{"compound": "CrPd₂Rh", "space_group": "P4/mmm", "method": "PET-OMat-S (machine-learned potential)", "volume per atom [A^3/atom]": 14.3}
{"compound": "Sc₂Se₃", "space_group": "Pnma", "method": "PBE0-1/3", "absorption edge at α = 10 μm⁻¹ [eV]": 2.951, "spectral reflectance at 589 nm [%]": 27.40, "real part of the complex refractive index at 589 nm": 3.197, "absorption index k at 589 nm": 0.001, "real part of the complex refractive index at 193 nm": 2.257, "absorption index k at 193 nm": 2.477}
{"compound": "Sn₃Ge₂Si₃", "space_group": "P3m1", "system": "at p = 1 GPa", "method": "PBEsol", "DOS within ~0.2 eV of EF [states/eV per atom]": 0.182}
{"compound": "NbAu₆Ni", "space_group": "P4/mmm", "method": "PBEsol", "formation energy from the elements [eV atom⁻¹]": 0.12}
{"compound": "CaSiF₆", "space_group": "R3̄", "system": "-2% axial strain in the [0001] direction", "method": "r²SCAN", "remark": "doubtful: the pseudopotential, basis or grid may have caused an error", "strain energy [meV atom⁻¹]": 0.335}
{"compound": "Al₄Zr₂C₅", "space_group": "R3̄m", "system": "biaxial ε∥ = +1.5%, (101̄0) plane", "method": "vdW-DF2", "DOS within ~0.4 eV of EF [states/eV per atom]": 0.164}
{"compound": "K₄ZnAsP", "space_group": "R3m", "method": "HSE06@PBE", "calculated smallest direct gap [eV]": 1.526}
{"compound": "NiZrO₃", "space_group": "R3̄", "method": "LDA+U", "largest single-site spin moment (m_max) [Bohr magnetons]": 1.710}
{"compound": "Ta₂MoCrN₄", "space_group": "P6̄m2", "method": "HSE06", "DOS within ~0.2 eV of EF [states/eV per atom]": 0.330}
{"compound": "KGaBiH", "space_group": "P3m1", "method": "PET-OMat-S (machine-learned potential)", "wavenumber of the lowest-lying optical phonon at the Brillouin zone centre (negative if imaginary) [cm⁻¹]": 79.85}
{"compound": "CsPbInCl6", "space_group": "P312", "system": "+1.5% biaxial strain in the (0001) plane, other dimensions held", "method": "HSE06", "calculated E_gap [eV]": 4.65}
{"compound": "LaYNi₂Ge₄", "space_group": "Amm2", "system": "biaxial ε∥ = -0.75%, (001) plane", "method": "N12", "DOS within ~0.2 eV of EF [states/eV per atom]": 0.465}
{"compound": "Pb₂ErSbO₆", "space_group": "Fm3̄m", "method": "MACE-MPA-0 (machine-learned potential)", "formation energy from the elements [eV atom⁻¹]": -2.02}
{"compound": "Sr₃Au₂Sn₃Pb", "space_group": "P1̄", "system": "ordered P1 structure with 0% unlike-atom pairs", "method": "PET-OMAD-S (machine-learned potential)", "G_Hill [GPa]": 21.76, "VRH Young's modulus [GPa]": 56.28, "highest zone-center phonon frequency of the computed cell [cm⁻¹]": 165.6, "ΔE relative to the Cm ordered structure (33% unlike pairs) [meV atom⁻¹]": -0.198, "VRH Poisson's ratio": 0.293, "polycrystalline P-wave velocity [km/s]": 3.050}
{"compound": "PtF₂", "space_group": "Pa3̄", "method": "PBEsol", "formation energy from the elements [eV atom⁻¹]": -0.56}
{"compound": "Lu₅SbBi₄", "space_group": "I4/m", "system": "at the lattice parameters of Y₅SbBi₄", "method": "HSE06", "calculated E_gap [eV]": 0.00}